DFT results

| Crystal | Case | Theory | Remark | Onset of the O K-edge absorption (where the cross-section reaches 0.25 Mb) [eV] | Centroid of the O K-edge absorption (over 528 to 548 eV) [eV] | Peak energy of the O K-edge absorption (1st of 2 peaks) [eV] | Peak energy of the O K-edge absorption (2nd of 2 peaks) [eV] |
|---|---|---|---|---|---|---|---|
| low-density non-crystalline InGaZnO$_4$ (mass density 5.53 g/cm³) | O atom (neighbours Ga at 1.84 Å (which has 4 O), Zn at 1.96 Å (4 O), In at 2.16 Å (5 O), Zn at 2.18 Å (5 O)), non-defective cell, melt-quench realization 6, spectrum broadened by 1 eV, photon energies calibrated using the experimental ZnO peak | r2SCAN with half a core hole | such values missed their lab check; a learned potential made the glass | 532.44 | 538.96 | 536.5 | 543.0 |